First-principles data

Q: What does RPBE//r2SCAN+rVV10 give for the etch step (*Ge)(*GeH)(*Si)SiH + H2O(g) + H2O(g) → (*Ge)(*GeH)(*Si)Si(OH) + H2(g) + H2O(g) (H2O replacing H, with a second H2O as the proton's relay) on Si0.5Ge0.5(100)-2×1 capped with one H per dimer atom (initial first coordination shell of one Si: H, Si, Ge and Ge at 1.49, 2.36, 2.40 and 2.45 Å respectively, in-plane cell area 1.22 nm²) (remark: r2SCAN+rVV10 missed its lab check on barriers; one random arrangement of the alloy)?
A: The activation barrier (from the adsorbed state) is 1.18 eV, the transition-state energy (relative to the separated reactants) is 1.30 eV, the reverse barrier (from the adsorbed products) is 1.62 eV and the overall barrier (largest rise from any state to a later one, desorption included) is 1.30 eV.

Task: estimate the optB88-vdW//r2SCAN+rVV10 result for the reaction O-H* + Ru(acac)3 → O-Ru(acac)2* + Hacac (Ru(acac)3 = tris(acetylacetonato)ruthenium) at a full inhibitor layer of bis(dimethylamino)dimethylsilane (bound by SiMe2(NMe2)2 + H* → SiC4H12N* + C2H7N; 2.1 per nm²) on non-crystalline SiO2 with 4.1 surface OH groups per square nanometer (A = 1.45 nm² per cell) (remark: not checked against measurements; crowded by its periodic images; one patch of a glass that a learned potential made; the slab has a lower form).
Answer: activation barrier (from the adsorbed state) 3.09 eV

Q: What does rev-vdW-DF2//r2SCAN+rVV10 give for the reaction Mo(MeCp)(CO)2(NO) → Mo(CO)2(NO)* + MeCp* (opening one of the surface's Si-Si bonds; Mo(MeCp)(CO)2(NO) = dicarbonyl(methylcyclopentadienyl)(nitrosyl)molybdenum) on dimerized Si(100)-(2×1) surface saturated with one H atom per dimer atom (A = 1.18 nm² per cell) (remark: r2SCAN+rVV10 missed its lab check on barriers; a lower path may exist)?
A: The activation barrier (from the adsorbed state) is 2.71 eV and the transition-state energy (relative to the separated reactants) is 2.18 eV.

Q: What does HSE06-D3(BJ)//r2SCAN+rVV10 with a ωB97M-V cluster correction give for the etch step (*N)3Si(NH2) + H2O(g) → (*N)3Si(OH) + NH3(g) (H2O replacing NH2) on β-Si3N4(10-10) slab capped with 4.5 NH2/nm² and 4.5 NH/nm² (simulation cell of 1.32 nm²) (remark: r2SCAN+rVV10 missed its lab check on barriers)?
A: The activation barrier (from the adsorbed state) is 1.32 eV, the transition-state energy (relative to the separated reactants) is 0.76 eV and the reverse barrier (from the adsorbed products) is 1.79 eV.